We ran PW91 on the (001) surface of HfWO4 (P21) (10.3 Å film) (remark: doubtful: it includes the strain energy of another functional's geometry) and found that its surface energy σ is 2.36 J/m².

When a (11$\bar{2}$0) slab of trigonal GeSi$_{2}$C$_{2}$Sn (No. 156) (film 7.1 angstroms in thickness) is calculated with PBE, the surface energy σ is 0.85 J/m².

We ran PBE on the (010) surface of NiGe (Pmmn) (10.1 Å film) and found that its surface energy σ is 1.08 J/m².

When a (001) slab of NaCl-type ScC (film 9.3 angstroms in thickness) is calculated with BLYP (remark: doubtful: it includes the strain energy of another functional's geometry), the surface energy σ is 1.09 J/m².